Computed values

When Ni2ZnB [#12] is calculated with DFT (r2SCAN), the computed bandgap energy is 0.0 eV.
When SnIrS [#29] is calculated with r²SCAN+rVV10, the computed bandgap energy is 0.0 eV.
We ran r²SCAN+rVV10 on Y2Te2Se [#166] and found that its computed bandgap energy is 1.1 eV.
When TlSe-type KInS2 is calculated with hybrid DFT (HSE06), the computed bandgap energy is 3.3 eV.
We ran DFT (r2SCAN) on KCr2SbO6 [#63] and found that its computed bandgap energy is 2.8 eV.
We ran hybrid DFT (HSE06) on CsNbMo2Te3 [#11] and found that its computed bandgap energy is 0.2 eV.
When Sr3(SO4)2(TeO3) [P1] is calculated with hybrid DFT (HSE06), the computed bandgap energy is 6.1 eV.
We ran DFT (r2SCAN) on TlAuS2 [#12] and found that its computed bandgap energy is 0.0 eV.
We ran DFT (r2SCAN) on KPd2As [#166] and found that its computed bandgap energy is 0.0 eV.
We ran hybrid DFT (HSE06) on Ga2SeS2 [#44] and found that its computed bandgap energy is 1.7 eV.
When Ni2BeGe2 [#62] is calculated with DFT (r2SCAN), the computed bandgap energy is 0.0 eV.
When TlLuHgSe3 [#2] is calculated with hybrid DFT (HSE06), the computed bandgap energy is 1.9 eV.